{"compound": "clean anatase TiO2(001)", "system": "etch step *TiF3 + HF(g) → *TiF3-F + H (on 1 OH) (HF splitting its H-F bond; once the site has reacted with 3 HF), surface area of 1.28 nm² per cell", "method": "RPBE//r2SCAN+rVV10", "remark": "not checked against measurements; the surface is metastable, as it has a lower form", "reaction barrier with respect to the adsorbed reactant [eV]": 0.19, "transition-state energy vs. reactants at infinite separation [eV]": 0.03, "activation energy of the reverse reaction [eV]": 0.18}
{"compound": "amorphous ternary oxide containing indium and gallium in a mole ratio of 1 to 5", "system": "Ga atom (neighbours O at 1.84, 1.85 and 1.97 Å; nearest metal In at 2.99 Å; 2.13 Å from the defect) with the most spin in its sphere at an O vacancy with one H 3.1 Å away (charge 0; as a hydroxyl; the missing O was bonded to 1 In and 2 Ga; the metals nearest to the vacant site are Ga at 1.5 Å, Ga at 1.5 Å, Ga at 3.0 Å, In at 3.0 Å and In at 3.4 Å)", "method": "LAK on r2SCAN geometries", "remark": "a learned potential made the glass; this form is never the stable one in HSE06", "l = 0 component of the spin population in the atom's PAW augmentation sphere [electrons]": 0.198, "α minus β p-electron population in the atom's PAW sphere [electrons]": 0.143, "spin-up minus spin-down d occupation in the atom's PAW sphere [electrons]": -0.005}
{"compound": "amorphous In-Ga oxide (In:Ga = 3:1)", "system": "O atom (bonded to 3 In; 3.05 Å from the defect) at an O vacancy (charge +2; the missing O was bonded to 3 In and 1 Ga; nearest metals In at 2.2 Å, Ga at 2.2 Å, In at 2.3 Å, In at 2.5 Å and In at 3.3 Å)", "method": "r2SCAN", "remark": "not checked against measurements; a learned potential made the glass; the structure isn't a minimum in HSE06; without the cell's charged background, about 0.2 eV higher per unit of positive charge; with the core hole its sign may differ", "initial-state O 1s core-level shift (CLS) from the mean O binding energy in the defect-free film [eV]": -0.52, "initial-state oxygen 1s core-electron binding energy minus that of the same atom without the defect [eV]": 0.21}
{"compound": "amorphous In-Ga-Zn oxide (In:Ga:Zn = 1:3:2)", "system": "O atom (neighbours Ga at 1.83 Å (which has 4 O), Ga at 1.83 Å (4 O), Zn at 1.92 Å (4 O)), defect-free, quenched sample 8, 1 eV broadening, energy scale calibrated to ZnO's measured peak", "method": "r2SCAN with a full core hole", "remark": "such values missed their lab check; a learned potential made the glass", "oxygen K-edge photoabsorption onset (defined by σ reaching 0.25 Mb) [eV]": 533.02, "absorption-weighted mean photon energy ⟨E⟩ at the O K edge from 528 to 548 eV [eV]": 538.65, "1st peak energy in O K-XANES (of 2 peaks) [eV]": 537.0, "energy of the 2nd of 2 maxima in the oxygen K-edge X-ray absorption spectrum [eV]": 545.2}
{"compound": "isolated slab with 6 metal-atom layers built from bulk P42/nmc ZrO2 in the (101) orientation", "system": "(hkl) referred to 3.6 × 3.6 × 5.2 Å, 2 H2O taken up on each face, 2 Y-for-Zr substitution and 1 O vacancy per 45 Å² cell, dopants in the middle layers", "method": "r2SCAN+rVV10", "remark": "not checked against measurements; sensitive to the arrangement of H", "unsigned change in vacuum-level step relative to the undoped film [eV]": 0.38}
{"compound": "Mg at the Ir(111)/bcc Ta(110) coincidence interface", "system": "areal solute density 1/0.77 nm⁻², commensurate 6:5 surface cells, θ = 19.5°, ε(Ta) = 0.8%, -1.3%", "method": "RPBE", "remark": "the same calculation in r2SCAN missed its lab check; an idealized interface, with no sites tried inside the Ta; the conductor would break within itself first", "Rice-Wang ΔW_sep per solute, solute retained on the cleaved Ta surface (< 0 embrittling) [eV]": 0.45}
{"compound": "Si-for-Nb substitution in amorphous NbN", "system": "averaged over sites", "method": "r2SCAN", "remark": "not checked against measurements; a learned potential made the glass", "substitution energy relative to bulk Si and bulk Nb [eV]": 1.99}
{"compound": "amorphous ternary oxide containing gallium and zinc in a mole ratio of 1 to 2", "system": "Zn atom (with a share of the trapped electrons; neighbours O at 1.99, 2.01 and 2.11 Å; nearest metal Zn at 2.53 Å; 1.3 Å from the defect) at an O vacancy (charge 0; the missing O was bonded to 1 Ga and 2 Zn; nearest metals Zn at 1.3 Å, Ga at 1.6 Å, Zn at 1.7 Å, Zn at 3.4 Å and Ga at 3.5 Å)", "method": "r2SCAN", "remark": "such values missed their lab check; a learned potential made the glass", "electric quadrupole interaction constant C_Q(⁶⁷Zn) [MHz]": -16.6, "quadrupolar asymmetry parameter η_Q": 0.43}
{"compound": "the reaction AlH(N(CH3)2)2* → AlH(N(CH3)2)* + N(CH3)2* on Al/Cu-terminated θ-CuAl2(101)", "method": "rev-vdW-DF2", "remark": "this method puts whole depositions too far uphill", "reaction energy with each species adsorbed separately [eV]": 0.11}
{"compound": "β-Si3N4(0001) surface terminated with 6.0 NH2 and 6.0 NH per nm²", "system": "band of the bend of NH bonded to Hf and Si (one mode per cell) at the reacting site after the step N-H* + N-Hf(NH2)3* → (N)2Hf(NH2)2* + NH3 (earlier: HfCl4 binds at N-H and loses Cl as HCl, then NH3 replaces the grafted group's Cl with NH2, releasing HCl (three times)), in-plane cell area of 1.5 nm²", "method": "PBEsol", "remark": "not checked against measurements; the product may have lower forms", "I_IR per cell (E ⊥ surface) [km/mol]": 32}
{"compound": "the gas-phase insertion SiH(CH3)3 + GeH2 → CH3GeH2SiH(CH3)CH3", "method": "ωB97M-V//ωB97X-D3(BJ)", "remark": "this method missed its lab check on activation energies", "activation enthalpy ΔH‡ at 298 K for the singlet pathway from isolated reactants [kJ/mol]": 72.4}
{"compound": "amorphous Ga2O3", "system": "O atom (bonded to 3 Ga at 1.86 to 1.92 Å) (the lower in coupling of 2 such), defect-free, quenched sample 7", "method": "r2SCAN", "remark": "such values missed their lab check; a learned potential made the glass", "¹⁷O NMR quadrupolar coupling parameter C_Q [MHz]": 6.46, "quadrupolar asymmetry parameter η_Q": 0.24}
{"compound": "the reaction SiH3Cl* → SiH3* + Cl* on Si-terminated tetragonal WSi2(112) precovered with 4.8 CH3 per nm²", "system": "1.24 nm² cell", "method": "harmonic transition-state theory on RPBE//rev-vdW-DF2", "remark": "the barrier may be too high, as the path starts above the reactants' lowest state; the surface itself rearranges; the layer rearranges into a higher form than its reference, and a lower one may exist; DFT didn't follow the whole path; the reactant is unbound in this method, so this means little", "log10 of the forward rate constant in s⁻¹ at 200 °C": -13.1, "log10 of the forward rate constant in s⁻¹ at 300 °C": -8.8, "log10 of the forward rate constant in s⁻¹ at 400 °C": -5.8}
{"compound": "V2N", "space_group": "P-31m, no. 162", "system": "manganese diffusion by exchange with a vacancy, substituting for V, as a complex with a vacant V site", "method": "RPBE on r2SCAN geometries", "remark": "not checked against measurements; activation energies built on it missed their lab check", "E_m in the (001) plane [eV]": 2.28, "upper bound on the barrier to 3D long-range migration, E_m [eV]": 2.56, "highest saddle-point energy for solute jumps, relative to the most stable solute–vacancy pair [eV]": 1.82}
{"compound": "SiHMe3 adsorbed on bare GaAs(110)", "system": "0.74 intact molecules per nm²", "method": "r2SCAN+rVV10", "energy cost of deforming the surface to its adsorbed geometry [eV]": 0.07, "deformation energy of the adsorbate [eV]": 0.06, "interaction energy between the distorted adsorbate and distorted surface [eV]": -0.82, "ΔE_c,nl on adsorption (nonlocal dispersion term) [eV]": -0.29}
{"compound": "LiF(100)", "system": "ligand transfer F* + Ga(CH3)3 → CH3* + GaF(CH3)2, which hands CH3 to a top Li atom (originally bonded to 5 F), 1.18 nm² cell", "method": "r2SCAN+rVV10", "remark": "not checked against measurements; the ligand ends on another atom", "ΔE (separated reactants → separated products) [eV]": 2.24}
{"compound": "AlN (space group P63mc) doped with 3.0×10²¹ cm⁻³ O (6.25% of the N sublattice)", "system": "periodically doped with neutral impurities, r2SCAN cell parameters from before doping, excluding SOC", "method": "r2SCAN", "remark": "not checked against measurements", "shift with doping of the lowest-lying state of the split conduction band minimum (CBM) [eV]": -0.662, "spectral weight (split conduction band edge, lowest level) [%]": 74, "dopant-induced shift of the second-lowest CBM sublevel [eV]": 0.542, "spectral weight (split conduction band edge, 2nd-lowest level) [%]": 23}
{"compound": "Cu", "space_group": "Fm-3m, no. 225", "system": "tungsten atoms randomly occupying copper lattice sites, c = 2.9/100 per lattice site, no phonons, direction-averaged", "method": "r2SCAN + Kubo-Greenwood on PBEsol geometries", "remark": "over 15% unsure, as the sampled cells differ", "residual (zero-temperature) resistivity [uOhm cm]": 41.0, "residual resistivity per unit defect concentration [μΩ cm per % of sites]": 14}
{"compound": "Ba-doped rock-salt SrO (8 Ba replacing Sr in 16 formula units)", "system": "SQS, no configurational averaging, zero stress, space group: P1, pseudocubic axes: a ≤ b ≤ c", "method": "PBEsol on r2SCAN+rVV10 geometries", "remark": "this method missed its lab check", "a-axis high-frequency permittivity ε_∞": 4.10, "electronic dielectric constant ε_∞ along b": 4.10, "optical-frequency dielectric constant for E ∥ c": 4.10}
{"compound": "Os", "space_group": "P63/mmc", "system": "C migration by the interstitial mechanism, in the fastest direction, along [001]", "method": "r2SCAN + harmonic transition-state theory", "remark": "this method missed its lab check on diffusivities", "log10 of the diffusion coefficient in m²/s at 100 °C": -25.1, "log10 of the diffusion coefficient in m²/s at 400 °C": -16.8, "log10 of the diffusion coefficient in m²/s at 800 °C": -12.9, "effective activation energy of diffusivity, −k_B d(ln D)/d(1/T), at 400 °C [eV]": 1.39, "common logarithm of the diffusion frequency factor D₀ in m²/s at 400 °C": -6.3}
{"compound": "cubic CeO2", "system": "substitutional scandium on the cerium site (Sc_Ce), total spin moment of 3 μB in the +2 charge state and 2 μB in the +1 charge state", "method": "DD-r2SCAN", "remark": "the same atoms are lower as another defect; such values missed their lab check", "effective mode energy in charge state +2, one-dimensional +2/+1 configuration coordinate [meV]": 30, "relaxation energy in charge state +1, from the equilibrium geometry of charge state +2 [eV]": 1.33, "HR factor, q = +1, starting at the q = +2 geometry": 37, "effective mode energy in charge state +1, one-dimensional +2/+1 configuration coordinate [meV]": 33, "free-to-bound emission linewidth at 0 K (electron capture in charge state +2) [eV]": 0.52}
{"compound": "the reaction AlI3* → AlI2* + I* on Al/Co-terminated CoAl(110) precovered with 6.6 CO per nm²", "system": "0.91 nm² cell", "method": "harmonic transition-state theory on r2SCAN+rVV10//rev-vdW-DF2", "remark": "the same calculation in rev-vdW-DF2 missed its lab check on clean surfaces' barriers; the saddle has no imaginary mode on a rigid slab; the layer rearranges into a higher form than its reference, and a lower one may exist; the slab's lower magnetic state isn't used; may be too fast, as any rise to the separated fragments isn't counted", "log10 of the forward rate constant in s⁻¹ at 200 °C": 6.8, "log10 of the forward rate constant in s⁻¹ at 300 °C": 7.7, "log10 of the forward rate constant in s⁻¹ at 400 °C": 8.3, "common logarithm of the reaction probability per surface collision from the gas phase at 300 °C, layer blocking not included": 0.0}
{"compound": "bond-breaking step Ir(CH2CHCH2)3* → Ir(CH2CHCH2)2(CH2CHCH)* + H* on oxygen-precovered iridium (111), 7.4 O nm⁻²", "system": "in-plane cell area 1.61 nm²", "method": "harmonic transition-state theory on rev-vdW-DF2", "remark": "this method missed its lab check on clean surfaces' barriers; the barrier may be too low, as DFT didn't follow the whole path; any barrier to entering the layer is left out; may be too fast, as any rise to the separated fragments isn't counted", "common logarithm of the reaction probability per surface collision from the gas phase at 300 °C, layer blocking not included": -0.8}
{"compound": "a-In–Ga–Zn–O with cation ratio In:Ga:Zn = 10:1:1", "system": "O atom (bonded to 2 In, 1 Ga and 1 Zn; 3.49 Å from the defect) at an O vacancy holding one H (charge +1; as H on metal; the missing O was bonded to 2 In and 1 Ga; nearest metals In at 1.8 Å, In at 2.2 Å, Ga at 2.8 Å, In at 3.2 Å and In at 3.6 Å)", "method": "HSE06 on r2SCAN geometries", "remark": "such values missed their lab check; a learned potential made the glass", "¹⁷O NMR quadrupolar coupling parameter C_Q [MHz]": 3.94}